With DFT-HSE06, we obtain for tetragonal MoCoGa (I4mm, no. 107) a mean density of states in a window of roughly ±0.2 eV centred on E<sub>F</sub> of 0.504 states/eV per atom, a spin polarisation in the vicinity of the Fermi level of -55.37 % and a maximum spin magnetic moment on a single atom of 1.652 μB.
With SevenNet-l3i5 (machine-learned potential), we obtain for FeIr2Ni (I-4m2) a Hill-averaged shear modulus G<sub>H</sub> of 82.46 GPa, a Young's modulus (Voigt–Reuss–Hill average) of 226.9 GPa, an elastic stiffness c11 of 326.1 GPa, an elastic stiffness c12 of 290.3 GPa, an elastic stiffness c13 of 260.5 GPa and an elastic stiffness c33 of 507.1 GPa.
Calculations on a (110) film of TiAg2Al (about 8 Å thick, with W for the outermost Ti) with WC (remark: doubtful) yield a mean density of states in a window of roughly ±0.2 eV centred on E<sub>F</sub> of 0.818 states/eV per atom.
Calculations on tetragonal Hf<sub>2</sub>Ni (I4/mcm, no. 140) with DFT-r2SCAN yield an a of 6.375 Å, a cell parameter along the c axis of 5.232 Å, a crystal density of 12.98 g/cm³, a ⟨d<sub>NN</sub>⟩ of 2.683 Å and a shortest interatomic distance of 2.616 Å. When it is measured, a = 6.405, c = 5.252 Å.
With DFT-HSE06, we obtain for As incorporated on the Sb sublattice (As<sub>Sb</sub>) in hexagonal Sc<sub>2</sub>SbSe (P-6m2, no. 187) (1/12 substitution) a substitution energy E<sub>sub</sub> of -0.93 eV.
With DFT-PBEsol, we obtain for Zn incorporated on the Ir sublattice (Zn<sub>Ir</sub>) (site 2 of 3) in tetragonal Ir<sub>3</sub>Co<sub>4</sub>Pt (P4mm, no. 99) (8.33% Zn doping) a mean density of states in a window of roughly ±0.4 eV centred on E<sub>F</sub> of 1.250 states/eV per atom, a spin polarisation in the vicinity of the Fermi level of -19.48 %, a total spin magnetic moment of the cell of 22.75 μB and a maximum spin magnetic moment on a single atom of 1.761 μB.
With r²SCAN+rVV10, we obtain for LiMgCl2Br (P21/m) a ΔE<sub>f</sub> of -2.08 eV per atom.
Calculations on a neutral vacant Ge site (Va<sub>Ge</sub>) in tetragonal Pd<sub>2</sub>Ge (I4/mmm, no. 139) (cell size N<sub>atoms</sub> = 24) with DFT-r2SCAN yield a mean density of states in a window of roughly ±0.4 eV centred on E<sub>F</sub> of 0.314 states/eV per atom.
Calculations on matlockite-type BaFI(100) surface (P4/nmm, no. 129) (film thickness 13.8 Å) with HSE06@PBE yield a calculated band gap E<sub>g</sub> of 4.58 eV.
Calculations on a neutral As antisite on the Al site (As<sub>Al</sub>) (site 2 of 2) in rhombohedral GaAl<sub>2</sub>BAs<sub>4</sub> (R3m, no. 160) (cell size N<sub>atoms</sub> = 32) with SOGGA (remark: doubtful) yield a total spin magnetic moment of the cell of 0.189 μB and a maximum spin magnetic moment on a single atom of 0.025 μB.
Calculations on Fe substituting for W (next to 1 S) in NbW3S4Te4 (Pm) (1 in 6) with r²SCAN+rVV10 yield a mean density of states in a window of roughly ±0.4 eV centred on E<sub>F</sub> of 0.308 states/eV per atom, a spin polarisation in the vicinity of the Fermi level of 18.81 %, a total spin magnetic moment of the cell of 1.548 μB and a maximum spin magnetic moment on a single atom of 2.497 μB.
Calculations on K3RbNa2Ir2Br12 (Cm) with PET-MAD-S 1.6 (machine-learned potential) yield a volume of 32.6 Å^3/atom.